CHNH₂* → NH₂* + CH* on Ir(111) by r2SCAN+rVV10//rev-vdW-DF2 (remark: the same calculation in rev-vdW-DF2 missed its lab check) -> activation energy from the adsorbed reactant 1.14 eV
CCHC(O)CHC* → CCHCO* + CHC* on Ru(0001) by rev-vdW-DF2 (remark: this method missed its lab check) -> activation energy from the adsorbed reactant 1.13 eV
*NH₃ → *NH₂ + *H on the Hf/N-terminated HfN(100) facet by rev-vdW-DF2 (remark: this method missed its lab check; the program warned about an electronic state) -> activation energy from the adsorbed reactant 1.02 eV, apparent activation energy relative to the gas-phase reactant -0.05 eV
the reaction Al(CH2CHCH2)Cl* → AlCl* + CH2CHCH2* on Al/Rh-terminated RhAl(110) by r2SCAN+rVV10//rev-vdW-DF2 (remark: the same calculation in rev-vdW-DF2 missed its lab check) -> activation energy from the adsorbed reactant 0.17 eV